| compound | space group | system | functional | result |
|---|---|---|---|---|
| orthorhombic lanthanum nickel gallium silicide La2NiGaSi2 | Imm2 | - | DFT-PBEsol | volume 20.8 Å^3/atom |
| hexagonal calcium gold zinc arsenide Ca2AuZn2As3 | P63/mmc | point defect Sb_{As} (3-fold site), 1 out of 18 | DFT-PBEsol | theoretical HOMO-LUMO gap 0.000 eV |